Q: What does r2SCAN give for the AlB2-type scandium diboride(10-10) surface (outermost layer half a layer of Sc, subsurface B)?
A: The mean of the two principal surface stresses (tension positive) is 0.6 N/m.